Calculated properties

When C16H10Br12 in P-1 is calculated with r²SCAN+rVV10, the effective mass of electrons (18° from the normal to the a–c plane) is 2.1 mₑ, the effective mass of electrons at an angle of 12° to the crystallographic a axis is 4.1 mₑ and the electron mass 11° off the ab-plane normal is 12 mₑ.
When the cesium silver gallium fluoride Cs2AgGa3F12 in R-3m, #166 is calculated with r2SCAN, the effective mass of electrons in the (001) plane is 0.53 mₑ and the electron effective mass along the c axis is 0.54 mₑ.
We ran r²SCAN+rVV10 on C2Cl6 in Pnma and found that its conduction-band effective mass along b is 1.3 mₑ, its electron effective mass along the c axis is 2.9 mₑ and its electron effective mass along the a axis is 6.4 mₑ.
We ran r²SCAN+rVV10 on TlPb2PuBr8 in P2/m and found that its electron effective mass along [101] is 4.7 mₑ and its electron effective mass along [10−1] is 48 mₑ.
When SrAl2Te2Se2 in Cccm, #66 is calculated with r²SCAN+rVV10, the conduction-band effective mass along b is 0.35 mₑ, the electron effective mass along the a axis is 0.42 mₑ and the electron effective mass along the c axis is 0.63 mₑ.
We ran r²SCAN+U on SrNi2TeO6 in R3, #146 and found that its effective mass of electrons in the (001) plane is 0.42 mₑ and its electron effective mass along the c axis is 0.34 mₑ.
When K4Ti2(PO4)F9 in P21/c, #14 is calculated with r2SCAN, the conduction-band effective mass along b is 15 mₑ.
When the calcium cerium tungsten oxide Ca2CeWO6 in R-3, #148 is calculated with r²SCAN+U, the effective mass of electrons in the (001) plane is 2.7 mₑ and the electron effective mass along the c axis is 1.6 mₑ.
When SrMnP2O7 in P21/c is calculated with r²SCAN+U, the electron effective mass m_e* at 21° to [10−1] is 0.56 mₑ and the electron effective mass perpendicular to that direction is 0.60 mₑ.
When the bismuth magnesium palladium oxide Bi2MgPdO6 in P21/c, #14 is calculated with r2SCAN, the electron effective mass along the c axis is 0.83 mₑ, the conduction-band effective mass along b is 1.1 mₑ and the conduction-band effective mass along the bc-plane normal is 1.1 mₑ.
We ran r²SCAN+U on Ba8Mn8O21 in Pm and found that its electron effective mass along the a axis is 6.1 mₑ and its conduction-band effective mass along b is 30 mₑ.
When Ba3ScU2O9 in Cm is calculated with r²SCAN+U, the conduction-band effective mass along b is 2.3 mₑ, the electron effective mass at 14° from the normal to the bc plane is 11 mₑ and the electron m* at 14° relative to the c axis is 20 mₑ.